Relaxed structures from a DFT study of a Si dangling bond (backed by three O) near the interface of SiO2 on Si(111) (model 2)

They can include metastable forms and reference structures, such as a clean host or a free molecule. Learned potentials proposed many of the starting structures, and made any amorphous part.

A reaction's end (H5O84Si183, net moment 1 μB), relaxed in r2SCAN:
272
Lattice="11.5491 0 0 0 13.3358 0 0.6041 -0.0856 30.1759" pbc="T T T"
Si 4.116 0 0.734
Si 2.173 3.241 0.787
Si 4 6.662 0.823
Si 5.968 9.886 0.835
Si 0.045 0.014 0.855
Si 9.831 3.312 0.913
Si 0.189 6.854 0.884
Si 6.02 3.296 0.97
Si 7.862 6.617 1.006
Si 2.002 9.967 0.958
Si 7.83 0.008 1.126
Si 9.939 9.931 1.051
Si 2.066 5.522 1.512
Si 2.088 12.263 1.459
Si 0.215 2.214 1.648
Si 9.856 5.568 1.62
Si 3.995 8.873 1.622
Si 4.076 2.177 1.663
Si 5.907 5.53 1.688
Si 7.914 8.859 1.691
Si 5.913 12.126 1.677
Si 7.925 2.24 1.831
Si 9.776 12.176 1.753
Si 0.218 8.886 2.054
Si 2.093 5.522 3.931
Si 2.102 12.228 3.897
Si 0.201 2.205 4.017
Si 4.042 2.183 4.023
Si 5.929 5.54 4.04
Si 9.833 5.546 4.003
Si 4.023 8.875 4
Si 5.924 12.168 4.035
Si 7.893 2.221 4.146
Si 7.894 8.877 4.05
Si 9.798 12.195 4.091
Si 0.198 8.868 4.318
Si 2.112 1.075 4.799
Si 5.952 1.066 4.828
Si 9.829 1.093 4.849
Si 0.191 4.425 4.803
Si 4.005 4.417 4.795
Si 7.884 4.465 4.833
Si 2.15 7.712 4.849
Si 5.946 7.769 4.809
Si 3.984 11.097 4.794
Si 7.862 11.09 4.841
Si 9.78 7.736 4.889
Si 0.208 11.145 4.857
Si 2.115 1.073 7.171
Si 5.952 1.073 7.183
Si 9.822 1.088 7.201
Si 0.196 4.419 7.168
Si 4.022 4.421 7.165
Si 7.885 4.448 7.189
Si 2.137 7.733 7.197
Si 9.79 7.743 7.231
Si 5.951 7.767 7.174
Si 0.202 11.126 7.203
Si 4.016 11.098 7.16
Si 7.876 11.092 7.187
Si 5.954 3.308 7.943
Si 0.192 -0.009 8.008
Si 7.88 -0.024 7.973
Si 2.111 3.293 7.96
Si 9.809 3.317 7.958
Si 0.192 6.638 7.963
Si 4.046 6.636 7.985
Si 7.856 6.654 8.006
Si 2.11 9.975 7.955
Si 5.944 9.991 7.955
Si 9.813 9.991 7.955
Si 4.032 13.307 7.99
Si 7.877 -0.029 10.332
Si 2.12 3.285 10.323
Si 5.962 3.306 10.308
Si 9.812 3.307 10.315
Si 11.744 6.639 10.316
Si 4.034 6.653 10.336
Si 2.118 9.99 10.304
Si 5.963 9.995 10.314
Si 9.818 9.991 10.312
Si 4.046 -0.028 10.36
Si 11.736 -0.022 10.359
Si 7.861 6.652 10.355
Si 4.053 2.199 11.14
Si 7.885 2.192 11.106
Si 11.73 2.197 11.124
Si 2.115 5.507 11.091
Si 5.932 5.519 11.114
Si 9.804 5.535 11.076
Si 4.039 8.898 11.098
Si 7.889 8.89 11.104
Si 11.745 8.874 11.076
Si 2.112 12.2 11.131
Si 9.796 12.206 11.129
Si 5.966 12.193 11.167
Si 2.114 5.492 13.439
Si 9.802 5.532 13.417
Si 4.046 8.93 13.448
Si 11.764 8.879 13.421
Si 4.077 2.2 13.514
Si 7.896 2.189 13.467
Si 11.73 2.187 13.48
Si 5.909 5.522 13.46
Si 7.907 8.886 13.46
Si 2.11 12.208 13.491
Si 9.786 12.208 13.492
Si 5.98 12.182 13.552
Si 2.151 7.731 14.133
Si 2.13 1.102 14.245
Si 7.858 4.432 14.171
Si 11.707 4.412 14.209
Si 5.953 7.769 14.158
Si 9.846 7.756 14.176
Si 11.712 11.098 14.238
Si 6.001 1.071 14.326
Si 9.806 1.089 14.317
Si 4.006 4.411 14.348
Si 4.014 11.139 14.362
Si 7.911 11.067 14.372
Si 2.206 7.701 16.448
Si 11.675 4.404 16.548
Si 7.817 4.465 16.492
Si 9.92 7.73 16.507
Si 5.969 7.792 16.479
Si 2.147 1.115 16.595
Si 11.702 11.096 16.587
Si 6.071 1.065 16.704
Si 9.8 1.092 16.706
Si 3.984 4.391 16.754
Si 7.956 11.002 16.775
Si 3.996 11.186 16.77
Si 7.921 6.707 17.177
Si 2.04 9.892 17.239
Si 11.853 6.61 17.271
Si 11.786 0.001 17.369
Si 1.965 3.294 17.447
Si 5.981 3.316 17.407
Si 9.683 3.385 17.359
Si 4.12 6.668 17.391
Si 5.92 9.972 17.362
Si 9.915 9.843 17.521
Si 4.081 0.168 17.55
Si 7.955 13.211 17.597
O 7.902 6.798 18.81
O 1.673 9.521 18.82
H 6.104 3.367 18.894
O 11.879 0.08 19.017
O 9.422 3.625 18.979
O 4.251 6.855 19.034
O 4.171 0.674 19.139
O 1.647 3.215 19.072
Si 0.554 6.667 19.601
Si 5.572 9.771 19.649
Si 10.176 9.12 19.816
Si 8.256 -0.051 19.986
O 3.984 9.817 19.971
O 2.122 11.734 19.976
O 10.977 7.728 20.073
Si 2.401 10.139 20.14
O 9.089 1.302 20.159
O 1.973 7.194 20.21
Si 7.607 7.617 20.151
O 6.187 8.376 20.196
O 11.874 5.189 20.258
Si 1.169 12.992 20.327
Si 9.531 2.819 20.376
Si 0.839 3.648 20.412
O 8.685 8.805 20.38
Si 3.497 6.715 20.456
O 6.271 10.984 20.461
Si 3.807 0.708 20.727
O 9.125 12.108 20.713
O 11.095 2.756 20.763
O 10.885 10.23 20.77
O 6.887 0.097 20.865
O 2.194 0.781 20.862
O 3.543 5.151 20.86
O 7.599 6.462 21.262
O 4.395 12.667 21.349
Si 5.947 12.237 21.422
O 8.581 3.461 21.509
Si 10.432 11.592 21.52
O 11.645 12.656 21.473
O 4.459 1.896 21.617
O 1.818 3.421 21.681
O 4.094 7.483 21.746
Si 2.847 4.545 22.192
H 1.823 9.237 22.715
O 1.886 5.7 22.846
Si 7.595 6.476 22.865
Si 4.885 2.556 23.047
O 6.502 2.72 23.047
Si 7.939 3.47 22.997
O 5.076 9.509 23.01
O 6.248 11.892 22.963
O 4.022 3.95 23.137
Si 4.827 7.912 23.112
O 10.205 11.306 23.086
O 8.934 7.253 23.3
O 7.638 4.985 23.446
O 6.243 7.184 23.369
H 1.605 9.149 23.424
O 11.048 4.577 23.649
Si 0.688 5.659 23.931
Si 5.914 10.599 23.865
O 9.058 2.87 24.025
O 11.456 7.085 24.161
O 7.341 9.953 24.249
O 4.496 1.711 24.372
O 3.931 7.556 24.42
Si 10.473 3.403 24.634
Si 9.899 7.412 24.572
Si 10.67 11.592 24.61
O 11.609 2.265 24.688
O 11.332 13.054 24.772
O 11.788 10.538 25.141
O 5.014 11.041 25.127
O 9.605 8.879 25.163
O 2.244 0.784 25.264
O 1.468 5.13 25.252
Si 0.63 0.946 25.416
Si 8.448 9.982 25.412
O 9.285 11.379 25.463
Si 3.691 1.377 25.74
O 9.427 6.389 25.729
Si 3.919 7.535 26.038
O 10.255 3.979 26.153
O 2.593 10.76 26.215
Si 4.174 10.524 26.414
O 2.419 7.198 26.544
O 4.614 0.38 26.632
O 4.413 8.948 26.631
Si 1.029 10.553 26.555
O 3.424 2.672 26.679
Si 1.591 5.821 26.705
O 4.907 6.419 26.655
Si 10.177 5.461 26.809
O 7.568 9.737 26.753
O 11.885 1.036 27.004
O 11.623 6.074 27.174
O 0.738 9.199 27.41
O 12.049 11.789 27.441
O 6.97 12.775 27.563
O 2.342 4.837 27.72
O 4.732 11.341 27.688
O 9.742 13.084 27.654
Si 5.343 12.841 27.79
Si 11.341 13.159 27.922
Si 3.401 3.642 27.964
Si 5.314 5.872 28.12
O 4.877 4.306 28.175
O 9.354 5.513 28.199
O 6.894 6.087 28.29
Si 7.872 9.588 28.334
Si 8.387 12.552 28.35
O 8.646 8.153 28.454
O 8.644 10.973 28.717
Si 8.317 6.595 28.876
H 9.846 3.733 28.981
Si 0.787 8.95 29.008
O 4.969 0.057 29.271
O 2.93 2.906 29.326
O 4.578 6.655 29.337
O 6.598 9.562 29.349
O 11.796 0.059 29.441
O 10.408 3.098 29.442
O 0.787 7.38 29.492
O 2.171 9.646 29.541
O 11.023 9.687 29.641
O 8.267 0.1 29.682
H 6.738 3.168 29.662

A reaction's end (H5O84Si183, net moment 1 μB), relaxed in r2SCAN:
272
Lattice="11.5491 0 0 0 13.3358 0 0.6041 -0.0856 30.1759" pbc="T T T"
Si 4.113 0 0.735
Si 2.17 3.241 0.787
Si 3.998 6.662 0.823
Si 5.965 9.886 0.835
Si 0.042 0.013 0.855
Si 9.828 3.312 0.913
Si 0.187 6.855 0.883
Si 6.017 3.295 0.972
Si 7.859 6.616 1.006
Si 1.999 9.967 0.957
Si 7.827 0.008 1.128
Si 9.936 9.931 1.05
Si 2.063 5.522 1.512
Si 2.086 12.263 1.46
Si 0.211 2.213 1.647
Si 9.854 5.568 1.62
Si 3.992 8.873 1.622
Si 4.072 2.177 1.664
Si 5.905 5.53 1.689
Si 7.912 8.859 1.691
Si 5.91 12.125 1.679
Si 7.922 2.24 1.832
Si 9.773 12.176 1.753
Si 0.215 8.886 2.054
Si 2.09 5.522 3.932
Si 2.099 12.228 3.899
Si 0.197 2.205 4.017
Si 4.039 2.183 4.024
Si 5.926 5.54 4.04
Si 9.83 5.546 4.004
Si 4.02 8.875 4.001
Si 5.92 12.167 4.036
Si 7.89 2.221 4.147
Si 7.891 8.877 4.051
Si 9.795 12.195 4.091
Si 0.194 8.868 4.318
Si 2.109 1.075 4.801
Si 5.948 1.065 4.83
Si 0.188 4.425 4.804
Si 4.002 4.417 4.796
Si 7.881 4.465 4.834
Si 5.943 7.769 4.81
Si 3.98 11.096 4.796
Si 7.859 11.089 4.843
Si 9.825 1.093 4.85
Si 2.147 7.712 4.85
Si 9.776 7.736 4.89
Si 0.205 11.145 4.859
Si 2.111 1.073 7.173
Si 5.949 1.073 7.185
Si 9.818 1.087 7.203
Si 0.192 4.419 7.169
Si 4.018 4.42 7.166
Si 7.881 4.447 7.19
Si 2.134 7.733 7.198
Si 9.786 7.743 7.233
Si 5.948 7.766 7.176
Si 0.198 11.125 7.204
Si 4.011 11.098 7.162
Si 7.873 11.092 7.19
Si 5.951 3.307 7.945
Si 0.188 -0.009 8.011
Si 2.107 3.294 7.963
Si 9.805 3.317 7.96
Si 0.188 6.637 7.965
Si 4.042 6.636 7.987
Si 7.852 6.654 8.007
Si 2.106 9.975 7.957
Si 5.939 9.991 7.957
Si 9.809 9.991 7.958
Si 4.028 13.306 7.993
Si 7.877 13.311 7.976
Si 7.874 -0.03 10.336
Si 2.116 3.285 10.326
Si 5.958 3.305 10.31
Si 9.808 3.307 10.317
Si 11.74 6.639 10.319
Si 4.03 6.652 10.338
Si 2.113 9.989 10.307
Si 5.958 9.994 10.316
Si 9.814 9.991 10.315
Si 4.041 -0.029 10.363
Si 11.732 -0.023 10.361
Si 7.857 6.652 10.356
Si 4.049 2.198 11.142
Si 7.881 2.191 11.109
Si 11.726 2.196 11.126
Si 2.111 5.508 11.094
Si 5.928 5.518 11.116
Si 9.8 5.534 11.078
Si 4.034 8.897 11.101
Si 7.885 8.889 11.106
Si 11.741 8.874 11.081
Si 2.108 12.199 11.135
Si 9.793 12.205 11.135
Si 5.961 12.192 11.17
Si 2.11 5.493 13.444
Si 9.797 5.531 13.418
Si 11.76 8.877 13.427
Si 4.072 2.199 13.515
Si 7.891 2.188 13.47
Si 11.726 2.186 13.482
Si 5.905 5.521 13.462
Si 4.04 8.929 13.452
Si 7.903 8.886 13.462
Si 2.105 12.207 13.495
Si 9.783 12.206 13.499
Si 5.974 12.18 13.556
Si 2.146 7.732 14.144
Si 2.126 1.101 14.247
Si 7.854 4.431 14.173
Si 11.703 4.411 14.21
Si 5.948 7.769 14.158
Si 9.84 7.755 14.177
Si 11.71 11.096 14.247
Si 5.996 1.07 14.327
Si 9.802 1.089 14.321
Si 4.002 4.41 14.35
Si 4.008 11.138 14.368
Si 7.906 11.066 14.376
Si 11.67 4.401 16.548
Si 7.812 4.463 16.494
Si 2.199 7.699 16.461
Si 9.913 7.728 16.508
Si 5.963 7.792 16.478
Si 2.141 1.114 16.597
Si 11.698 11.091 16.6
Si 6.065 1.064 16.706
Si 9.795 1.091 16.711
Si 3.979 4.389 16.755
Si 7.948 11 16.779
Si 3.988 11.184 16.777
Si 7.913 6.706 17.178
Si 11.843 6.606 17.274
Si 2.034 9.888 17.264
Si 11.781 -0.001 17.374
Si 1.959 3.294 17.45
Si 5.976 3.314 17.409
Si 9.679 3.386 17.361
Si 4.118 6.664 17.394
Si 5.912 9.97 17.366
Si 9.907 9.84 17.523
Si 4.076 0.166 17.554
Si 7.948 13.21 17.599
O 7.89 6.8 18.811
O 1.686 9.525 18.849
H 6.1 3.365 18.896
O 11.879 0.083 19.021
O 9.424 3.635 18.981
O 4.266 6.849 19.036
O 4.166 0.675 19.141
O 1.641 3.219 19.075
Si 0.55 6.662 19.601
Si 5.57 9.778 19.655
Si 10.173 9.12 19.817
Si 8.247 -0.042 19.986
O 3.991 9.832 20.002
O 2.125 11.744 19.987
O 9.079 1.312 20.15
O 10.987 7.736 20.08
O 1.98 7.172 20.192
Si 7.601 7.616 20.154
O 6.186 8.384 20.205
Si 2.415 10.159 20.153
O 11.862 5.188 20.265
Si 1.169 12.997 20.331
Si 9.527 2.825 20.376
Si 0.833 3.648 20.416
O 8.685 8.796 20.384
Si 3.503 6.705 20.454
O 6.277 10.996 20.453
Si 3.804 0.71 20.73
O 9.117 12.123 20.719
O 11.091 2.753 20.767
O 10.87 10.241 20.763
O 6.88 0.109 20.869
O 2.192 0.788 20.867
O 3.553 5.143 20.864
O 7.592 6.458 21.262
H 1.927 9.65 21.432
Si 5.945 12.242 21.422
O 4.392 12.669 21.352
O 8.579 3.466 21.51
Si 10.424 11.6 21.519
O 11.642 12.659 21.475
O 4.459 1.898 21.619
O 1.814 3.423 21.683
O 4.091 7.48 21.744
Si 2.848 4.543 22.194
O 1.888 5.702 22.843
Si 7.593 6.476 22.865
Si 7.938 3.473 22.999
O 5.072 9.509 23.011
O 6.247 11.891 22.96
Si 4.885 2.556 23.05
O 6.501 2.722 23.051
O 4.018 3.947 23.144
Si 4.825 7.911 23.109
O 10.199 11.31 23.085
O 8.933 7.254 23.296
O 7.637 4.987 23.45
O 6.242 7.186 23.369
H 1.846 9.146 23.426
O 11.049 4.58 23.648
Si 0.689 5.663 23.927
Si 5.912 10.6 23.864
O 9.059 2.872 24.026
O 11.457 7.091 24.149
O 7.338 9.954 24.25
O 4.497 1.707 24.374
O 3.93 7.551 24.417
Si 10.474 3.405 24.634
Si 9.901 7.415 24.565
Si 10.668 11.594 24.608
O 11.61 2.267 24.688
O 11.329 13.056 24.77
O 11.79 10.539 25.132
O 5.011 11.046 25.124
O 1.468 5.137 25.249
O 9.604 8.88 25.158
O 2.243 0.784 25.264
Si 0.628 0.947 25.415
Si 8.447 9.983 25.411
O 9.286 11.379 25.463
Si 3.689 1.376 25.741
O 9.432 6.391 25.723
Si 3.919 7.535 26.036
O 10.257 3.982 26.153
O 2.591 10.762 26.215
Si 4.173 10.526 26.412
O 2.42 7.2 26.546
Si 1.027 10.552 26.549
O 4.611 0.379 26.634
O 4.414 8.949 26.624
O 3.422 2.673 26.679
Si 1.591 5.824 26.704
O 4.907 6.42 26.654
Si 10.178 5.464 26.807
O 7.568 9.738 26.753
O 11.883 1.036 27.004
O 11.623 6.077 27.174
O 0.735 9.2 27.407
O 12.043 11.788 27.433
O 6.967 12.776 27.564
O 2.34 4.837 27.718
O 4.732 11.34 27.687
O 9.739 13.087 27.655
Si 5.341 12.84 27.791
Si 11.339 13.158 27.92
Si 3.4 3.643 27.963
Si 5.312 5.872 28.12
O 4.875 4.307 28.174
O 9.352 5.516 28.196
O 6.893 6.087 28.29
Si 7.87 9.589 28.334
Si 8.385 12.553 28.351
O 8.644 8.154 28.454
O 8.642 10.974 28.718
Si 8.315 6.595 28.876
H 9.843 3.734 28.981
Si 0.784 8.952 29.006
O 4.967 0.054 29.272
O 2.928 2.908 29.325
O 4.576 6.655 29.337
O 6.596 9.562 29.349
O 11.797 0.054 29.439
O 10.405 3.098 29.442
O 0.784 7.382 29.491
O 2.168 9.647 29.54
O 11.02 9.688 29.64
O 8.264 0.101 29.684
H 6.735 3.167 29.663

A reaction's end (H5O84Si183, net moment 1 μB), relaxed in HSE06:
272
Lattice="11.5491 0 0 0 13.3358 0 0.6041 -0.0856 30.1759" pbc="T T T"
Si 4.111 -0.002 0.75
Si 2.176 3.254 0.803
Si 4.007 6.665 0.85
Si 0.045 0.019 0.871
Si 9.83 3.324 0.939
Si 0.194 6.862 0.913
Si 5.973 9.893 0.853
Si 6.02 3.3 0.997
Si 7.865 6.618 1.024
Si 2.005 9.971 0.993
Si 9.942 9.933 1.078
Si 7.828 0.012 1.152
Si 2.07 5.529 1.539
Si 2.086 12.268 1.485
Si 9.86 5.577 1.647
Si 4.001 8.877 1.643
Si 0.217 2.22 1.657
Si 4.075 2.179 1.676
Si 5.912 5.533 1.714
Si 7.917 8.859 1.709
Si 5.911 12.13 1.697
Si 9.778 12.18 1.772
Si 7.926 2.245 1.851
Si 0.22 8.89 2.082
Si 2.102 12.232 3.916
Si 0.203 2.209 4.025
Si 4.042 2.185 4.034
Si 2.096 5.526 3.95
Si 9.835 5.551 4.023
Si 4.027 8.879 4.017
Si 5.932 5.544 4.06
Si 7.895 8.88 4.064
Si 5.923 12.171 4.051
Si 9.8 12.199 4.106
Si 7.895 2.225 4.162
Si 0.199 8.871 4.343
Si 2.113 1.079 4.811
Si 5.952 1.07 4.838
Si 0.194 4.427 4.815
Si 4.008 4.418 4.807
Si 7.887 4.468 4.847
Si 5.949 7.773 4.824
Si 3.985 11.1 4.807
Si 9.832 1.097 4.858
Si 2.154 7.715 4.863
Si 9.78 7.74 4.904
Si 0.21 11.149 4.871
Si 7.863 11.093 4.851
Si 2.117 1.075 7.179
Si 5.954 1.076 7.189
Si 9.825 1.09 7.208
Si 0.198 4.42 7.176
Si 4.024 4.422 7.173
Si 7.887 4.45 7.199
Si 2.14 7.735 7.206
Si 9.79 7.745 7.241
Si 5.953 7.769 7.184
Si 0.203 11.128 7.213
Si 4.017 11.101 7.169
Si 7.878 11.095 7.194
Si 5.957 3.309 7.947
Si 0.194 -0.006 8.013
Si 7.883 -0.021 7.974
Si 2.113 3.295 7.965
Si 9.811 3.318 7.963
Si 0.194 6.639 7.965
Si 4.049 6.637 7.99
Si 7.857 6.656 8.012
Si 2.112 9.977 7.959
Si 5.946 9.994 7.959
Si 9.815 9.993 7.959
Si 4.034 13.309 7.994
Si 7.88 -0.028 10.329
Si 2.123 3.284 10.324
Si 5.966 3.306 10.308
Si 9.815 3.307 10.316
Si 11.746 6.639 10.314
Si 4.036 6.653 10.337
Si 2.12 9.99 10.305
Si 5.966 9.996 10.313
Si 9.819 9.992 10.313
Si 4.049 -0.027 10.359
Si 11.739 -0.021 10.359
Si 7.862 6.653 10.356
Si 4.057 2.199 11.136
Si 7.889 2.191 11.103
Si 11.732 2.197 11.121
Si 2.116 5.507 11.085
Si 5.934 5.519 11.11
Si 9.806 5.535 11.07
Si 4.042 8.898 11.093
Si 7.891 8.89 11.102
Si 11.748 8.874 11.071
Si 2.116 12.2 11.126
Si 9.799 12.207 11.123
Si 5.97 12.194 11.161
Si 2.114 5.49 13.429
Si 9.803 5.532 13.406
Si 4.049 8.929 13.44
Si 11.768 8.876 13.412
Si 4.082 2.198 13.505
Si 7.899 2.186 13.46
Si 11.733 2.186 13.474
Si 5.911 5.521 13.451
Si 7.908 8.885 13.454
Si 2.113 12.208 13.48
Si 5.984 12.182 13.541
Si 9.789 12.208 13.481
Si 2.155 7.728 14.118
Si 2.135 1.101 14.232
Si 7.86 4.43 14.154
Si 11.707 4.412 14.197
Si 5.954 7.767 14.15
Si 9.848 7.756 14.162
Si 11.716 11.096 14.221
Si 6.006 1.069 14.317
Si 9.81 1.087 14.308
Si 4.007 4.41 14.331
Si 4.019 11.139 14.347
Si 7.916 11.067 14.358
Si 2.212 7.699 16.429
Si 11.668 4.405 16.533
Si 7.815 4.462 16.472
Si 9.923 7.729 16.49
Si 5.97 7.79 16.47
Si 2.153 1.115 16.579
Si 11.707 11.092 16.565
Si 6.081 1.063 16.693
Si 9.807 1.087 16.695
Si 3.982 4.39 16.729
Si 4.003 11.19 16.748
Si 7.965 11.002 16.753
Si 11.858 6.612 17.249
Si 7.924 6.702 17.157
Si 2.05 9.893 17.211
Si 9.676 3.38 17.344
Si 5.928 9.976 17.336
Si 11.797 -0.007 17.35
Si 1.961 3.297 17.42
Si 5.979 3.316 17.381
Si 4.12 6.661 17.379
Si 4.089 0.168 17.535
Si 9.922 9.841 17.498
Si 7.965 13.206 17.585
O 7.911 6.78 18.789
O 1.688 9.522 18.79
H 6.095 3.376 18.866
O 11.903 0.054 18.995
O 1.639 3.225 19.041
O 9.397 3.611 18.96
O 4.238 6.829 19.022
O 4.178 0.662 19.124
Si 0.557 6.671 19.578
Si 5.586 9.763 19.621
Si 10.178 9.119 19.794
O 3.999 9.809 19.932
O 10.982 7.732 20.043
O 2.138 11.716 19.97
Si 8.267 13.272 19.978
O 9.088 1.294 20.14
Si 7.615 7.605 20.123
O 6.195 8.362 20.15
Si 2.419 10.123 20.112
O 11.871 5.193 20.226
O 1.973 7.188 20.196
O 8.688 8.793 20.344
Si 1.185 12.972 20.309
Si 9.519 2.812 20.358
Si 0.831 3.654 20.377
Si 3.493 6.71 20.449
O 6.281 10.962 20.45
Si 3.818 0.687 20.712
O 11.085 2.768 20.728
O 9.139 12.11 20.716
O 2.207 0.76 20.845
O 10.876 10.221 20.759
O 6.897 0.072 20.85
O 3.542 5.153 20.87
O 7.608 6.462 21.242
O 4.409 12.647 21.323
Si 5.956 12.215 21.407
O 8.572 3.433 21.503
Si 10.445 11.584 21.514
O 11.66 12.64 21.451
O 4.461 1.864 21.62
O 1.807 3.417 21.642
O 4.089 7.489 21.733
Si 2.832 4.529 22.181
H 1.802 9.278 22.716
O 1.866 5.67 22.845
Si 7.589 6.463 22.843
O 6.244 11.874 22.948
Si 4.874 2.537 23.046
O 6.488 2.709 23.043
Si 7.925 3.455 22.987
O 5.072 9.496 23.019
O 3.997 3.919 23.123
Si 4.824 7.901 23.102
O 10.237 11.304 23.083
O 6.238 7.17 23.338
O 8.923 7.23 23.298
O 7.62 4.972 23.416
H 1.559 9.237 23.422
O 11.032 4.558 23.657
Si 0.669 5.641 23.929
Si 5.897 10.598 23.864
O 9.036 2.868 24.029
O 11.441 7.068 24.145
O 7.317 9.963 24.277
O 4.494 1.709 24.383
O 3.943 7.532 24.413
Si 10.448 3.396 24.646
Si 9.89 7.407 24.562
Si 10.682 11.584 24.613
O 11.573 2.251 24.712
O 11.352 13.04 24.78
O 9.593 8.879 25.132
O 4.978 11.057 25.104
O 1.448 5.123 25.25
O 11.783 10.526 25.168
O 2.238 0.811 25.281
Si 0.623 0.943 25.431
Si 8.448 9.985 25.413
O 9.289 11.378 25.447
O 9.431 6.403 25.738
Si 3.691 1.387 25.754
Si 3.914 7.537 26.03
O 10.226 3.987 26.155
O 2.577 10.795 26.238
Si 4.157 10.543 26.401
O 2.415 7.187 26.522
O 4.609 0.389 26.648
O 4.382 8.965 26.599
Si 1.021 10.557 26.582
O 3.439 2.678 26.697
Si 1.586 5.815 26.697
O 4.911 6.452 26.68
Si 10.17 5.467 26.813
O 7.596 9.738 26.769
O 11.879 1.023 27.018
O 11.623 6.059 27.181
O 0.757 9.206 27.447
O 12.021 11.783 27.463
O 6.963 12.795 27.59
O 2.347 4.84 27.709
O 4.742 11.344 27.67
O 9.733 13.095 27.682
Si 5.336 12.845 27.801
Si 11.331 13.158 27.943
Si 3.41 3.657 27.972
Si 5.317 5.888 28.137
O 4.883 4.323 28.173
O 9.352 5.53 28.205
O 6.896 6.099 28.308
Si 7.874 9.599 28.353
Si 8.378 12.566 28.375
O 8.639 8.164 28.488
O 8.634 10.988 28.736
Si 8.317 6.603 28.892
H 9.856 3.785 29.017
Si 0.795 8.956 29.045
O 4.948 0.034 29.286
O 2.941 2.941 29.342
O 4.588 6.649 29.367
O 6.603 9.578 29.37
O 11.8 0.056 29.457
O 10.394 3.128 29.471
O 0.792 7.387 29.525
O 2.174 9.65 29.581
O 8.262 0.104 29.711
H 6.732 3.179 29.689
O 11.028 9.688 29.673
